DFT results

## monoclinic AsCaCoFO4 [C2/c, monoclinic]
r2SCAN+U results
nearest neighbours (As–O): 1.70 Å
nearest neighbours (Co–F): 1.97 Å
nearest neighbours (Ca–F): 2.21 Å

## hexagonal BiC2Nb4Sn [P-6m2, hexagonal]
r²SCAN results
nearest neighbours (Nb–C): 2.21 Å
nearest neighbours (Nb–Sn): 2.98 Å
nearest neighbours (Nb–Bi): 3.02 Å

## Ti3C2P [P63/mmc]
r²SCAN results
nearest neighbours (Ti–C): 2.13 Å
nearest neighbours (Ti–P): 2.51 Å

## orthorhombic C2H2AgClN2S2 [P212121, orthorhombic]
r2SCAN+rVV10 results
nearest neighbours (N–H): 1.03 Å
nearest neighbours (C–H): 1.08 Å
nearest neighbours (C–N): 1.29 Å
nearest neighbours (C–S): 1.69 Å
nearest neighbours (H–Cl): 2.19 Å
nearest neighbours (Ag–S): 2.51 Å

## tetragonal PtSn5Se4 (platinum tin selenide) [I4/mmm, tetragonal]
r2SCAN+rVV10 results
nearest neighbours (Pt–Sn): 2.67 Å
nearest neighbours (Sn–Se): 2.89 Å

## monoclinic Ba2Y3S6 (barium yttrium sulfide) [C2/m, monoclinic]
r2SCAN+rVV10 results
nearest neighbours (Y–S): 2.76 Å
nearest neighbours (Ba–S): 3.12 Å

## rhombohedral RbCrTe2 (rubidium chromium telluride) [R3m, rhombohedral]
r2SCAN+rVV10 results
nearest neighbours (Cr–Te): 2.79 Å
nearest neighbours (Rb–Te): 3.58 Å

## orthorhombic Mn2CoPt5 intermetallic [Pbam, orthorhombic]
r²SCAN results
nearest neighbours (Co–Pt): 2.65 Å
nearest neighbours (Mn–Pt): 2.68 Å

## tetragonal Sr2PdAu4Sn3 intermetallic [P-4m2, tetragonal]
r²SCAN results
nearest neighbours (Au–Sn): 2.66 Å
nearest neighbours (Pd–Au): 2.76 Å
nearest neighbours (Sr–Au): 3.47 Å

## tetragonal Nb2Ni2In intermetallic [P42/mnm, tetragonal]
r²SCAN results
nearest neighbours (Ni–Ni): 2.46 Å
nearest neighbours (Nb–Ni): 2.57 Å
nearest neighbours (Ni–In): 2.74 Å

## NaPO3 [P-1]
r²SCAN results
nearest neighbours (P–O): 1.48 Å
nearest neighbours (Na–O): 2.26 Å

## monoclinic Cl8H2TlZr [C2/m, monoclinic]
r2SCAN+rVV10 results
nearest neighbours (H–Cl): 1.33 Å
nearest neighbours (Zr–Cl): 2.44 Å
nearest neighbours (Tl–Cl): 2.77 Å